First-principles data

MoAl4 in Cm, Sn substituting for Al (site 6 of 7), 1 in 24 by r2SCAN+D3(BJ)-ATM+SOC -> substitution energy 0.72 eV
CsLiFeS2 in Cmme, P substituting for S, 1 in 12 by N12 (remark: doubtful: it includes the strain energy of another functional's geometry) -> substitution energy 1.72 eV
As1 In1 Pd3 in P1, Hg at the In position (site 1 of 2), 1 in 6 by SOGGA (remark: doubtful: it includes the strain energy of another functional's geometry) -> substitution energy 0.87 eV
Ge2 La1 Li1 in Pnma, As at the Ge position (4-fold site), 1 in 16 by DFT (PBEsol) -> substitution energy -0.26 eV
Ag1 Al2 Cu1 Te4 in I-4, Bi at the Te position, 1 in 16 by hybrid DFT (HSE06) -> substitution energy 2.02 eV
Ag3 Ba2 Mg1 Zn4 in C222, Al at the Zn position (site 1 of 3), 1 in 12 by DFT (PBEsol) -> substitution energy -0.15 eV
Cu3SbSe4 in I-42m, Ru substituting for Sb, 1 in 4 by DFT (PBEsol) -> substitution energy 0.73 eV
K2 O6 Si2 Zn1 in C222_1, P at the O position (site 4 of 4), 1 in 24 by hybrid DFT (HSE06) -> substitution energy 5.72 eV
RbLi2BiCl6 in R-3, Sb substituting for Bi, 1 in 4 by r2SCAN+rVV10 (remark: doubtful: it includes the strain energy of another functional's geometry) -> substitution energy 0.75 eV
Li2 O1 in P4_2/mnm, P at the O position, 1 in 8 by DFT (PBEsol) -> substitution energy 6.15 eV
C7 Ge1 Si7 Sn1 in P3m1, Ga at the Si position (site 4 of 7), 1 in 21 by DFT (r2SCAN) -> substitution energy -0.95 eV
MgAl2O4 spinel, Pt at the Mg position, 1 in 8 by AM05 (remark: doubtful: it includes the strain energy of another functional's geometry) -> substitution energy 8.63 eV
As1 Ga2 In2 P3 in Cm, Al at the In position (next to 4 P), 1 in 8 by DFT (PBEsol) -> substitution energy -0.74 eV
Al2 Ni3 Pt4 in C2/m, Au at the Pt position (next to 4 Al, 4 Ni and 4 Pt), 1 in 16 by DFT (PBEsol) -> substitution energy 0.68 eV
Al1 C1 Nb1 Zr1 in P6_3mc, Ta at the Nb position, 1 in 8 by DFT (PBEsol) -> substitution energy -0.04 eV
Al3 Ca1 Ge1 in P1, Y at the Ca position, 1 in 5 by DFT (PBEsol) -> substitution energy -0.18 eV